Cr2MoVN4 (P-6m2), P-6m2 order with 9% unlike pairs
functional: HSE06
density of states within about 0.4 eV of the Fermi energy: 0.372 states/eV per atom

UCo2Si2 (#69), +3% biaxial strain in the (001) plane
functional: HSE06
density of states within about 0.4 eV of the Fermi energy: 0.359 states/eV per atom
DOS spin polarization near EF: 1.52 %
maximum site-projected spin moment: 2.239 μB

Ir6ZnAl5 (#65)
functional: LDA
density of states within about 0.4 eV of the Fermi energy: 0.141 states/eV per atom

In5GaN3Sb3 (#156)
functional: r2SCAN
density of states within about 0.4 eV of the Fermi energy: 0.297 states/eV per atom

ScCoC (#131), spins ferromagnetic
functional: r2SCAN
density of states within about 0.4 eV of the Fermi energy: 0.460 states/eV per atom
DOS spin polarization near EF: -10.62 %

Ir2Pb (#62)
functional: r²SCAN+SOC
density of states within about 0.4 eV of the Fermi energy: 0.676 states/eV per atom

Ti2MoWAg6Al6 (#69), +2.4% uniaxial strain along [010], other dimensions held
functional: LDA
density of states within about 0.4 eV of the Fermi energy: 0.714 states/eV per atom

SnAu2H8 (#2), +1.6% uniaxial strain along [100]
functional: r²SCAN-L
remark: doubtful: the average over energy may be far from the value at the Fermi level itself, and can even change the other way
density of states within about 0.4 eV of the Fermi energy: 0.036 states/eV per atom

Pd4CoIr7 (C2)
functional: LDA
density of states within about 0.4 eV of the Fermi energy: 1.218 states/eV per atom
DOS spin polarization near EF: -1.11 %
maximum site-projected spin moment: 1.594 μB

Fe2CoNiB4 (Pm), Amm2 order
functional: r2SCAN
density of states within about 0.4 eV of the Fermi energy: 0.442 states/eV per atom
DOS spin polarization near EF: -0.37 %
maximum site-projected spin moment: 1.417 μB

Ta5CrMn6 (Immm)
functional: LDA
density of states within about 0.4 eV of the Fermi energy: 0.820 states/eV per atom

FePb2C6As6 (#162)
functional: rVV10
density of states within about 0.4 eV of the Fermi energy: 0.525 states/eV per atom

Cu7Co (#139)
functional: BEEF-vdW
density of states within about 0.4 eV of the Fermi energy: 0.603 states/eV per atom
maximum site-projected spin moment: 1.304 μB

Ta4Ru2NiAl9 (#99)
functional: revTPSS
density of states within about 0.4 eV of the Fermi energy: 0.674 states/eV per atom

BaFePtP2 (#22), -1.5% uniaxial strain along [110]
functional: PBEsol
density of states within about 0.4 eV of the Fermi energy: 0.666 states/eV per atom
maximum site-projected spin moment: 1.350 μB
E_strained − E_unstrained: 1.261 meV atom⁻¹
uniaxial stress (tension positive): -1.164 GPa

Sc2HfZr3Al6 (#1)
functional: HSE06
density of states within about 0.4 eV of the Fermi energy: 0.568 states/eV per atom

Nb2NiAl3 (P63/mmc), +1.2% biaxial strain in the (10-10) plane
functional: HSE06
density of states within about 0.4 eV of the Fermi energy: 0.304 states/eV per atom

K2ZrTaN6 (#123), P4/mmm order with 33% unlike pairs
functional: r²SCAN+SOC
density of states within about 0.4 eV of the Fermi energy: 0.990 states/eV per atom
energy difference ΔE with respect to the Fm-3m ordered configuration: 23.82 meV atom⁻¹

Fe2Ru9Cu (#123), +0.75% biaxial strain in the (001) plane
functional: v2-sregTM
density of states within about 0.4 eV of the Fermi energy: 1.104 states/eV per atom
DOS spin polarization near EF: -1.81 %
maximum site-projected spin moment: 1.775 μB

Ta4RuCo7 (#10), +2.4% biaxial strain in the (001) plane, other dimensions held
functional: PBEsol
density of states within about 0.4 eV of the Fermi energy: 1.462 states/eV per atom
DOS spin polarization near EF: -13.00 %
maximum site-projected spin moment: 0.565 μB
half-trace of the in-plane stress tensor (compression negative): 12.81 GPa

Pu3Ge (#99)
functional: PBEsol+SOC
density of states within about 0.4 eV of the Fermi energy: 2.782 states/eV per atom
maximum site-projected spin moment: 4.247 μB
maximum absolute m_orb over all atomic sites: 1.768 μB

CeIn2 (#65)
functional: HSE06
density of states within about 0.4 eV of the Fermi energy: 0.427 states/eV per atom
maximum site-projected spin moment: 1.036 μB

V4ZrS10 (#164), -3% biaxial strain in the (0001) plane
functional: r²SCAN+rVV10
density of states within about 0.4 eV of the Fermi energy: 0.453 states/eV per atom
DOS spin polarization near EF: 65.20 %
maximum site-projected spin moment: 1.158 μB
E_strained − E_unstrained: 19.71 meV atom⁻¹
half-trace of the in-plane stress tensor (compression negative): -5.528 GPa

Ti2AsPSe8 (C2/m), -1.2% biaxial strain in the (001) plane
functional: r²SCAN+D3(BJ)
density of states within about 0.4 eV of the Fermi energy: 0.342 states/eV per atom
E_strained − E_unstrained: 1.679 meV atom⁻¹
half-trace of the in-plane stress tensor (compression negative): -0.935 GPa